First-principles data

| crystal | space group | case | functional | work function φ [eV] | expt. |
|---|---|---|---|---|---|
| (10-11) hcp Y surface | P6_3/mmc, hexagonal | 10.9 Å thin film | GGA-PBEsol | 3.20 | Y (hcp, P63/mmc): work function 3.1 eV (polycrystal) |